Within r2SCAN, C on O's site next to Ge on Al's site in α-Al2O3 (R-3c) (in its lowest form at each charge) (remark: the supercell may bias an open shell's anisotropy; not checked against measurements) is found to have a minimum principal component of the elastic dipole tensor, charge state +1, Fermi level at the valence band maximum (positive for expansion) of 6.0 eV, a median eigenvalue of Pij for q = +1 and EF = Ev (positive = lattice expansion) of 8.4 eV and a largest eigenvalue of the defect force-dipole tensor at charge +1, with the Fermi level at the valence band edge (positive when the defect expands the lattice) of 18.2 eV.
F on O's site next to La on Hf's site in monoclinic HfO2 (P21/c) (in its lowest form at each charge) was studied in HSE06 (remark: not checked against measurements), where its algebraically smallest eigenvalue of Pij, the elastic dipole tensor, in the 0 charge state (positive if the crystal expands) equals 15.4 eV, its P2 (q = 0), elastic dipole tensor eigenvalue with P1 ≤ P2 ≤ P3 (positive for expansion) equals 21.3 eV and its highest principal component of the elastic dipole tensor, P_max (charge state 0, positive for expansion of the host) equals 23.3 eV.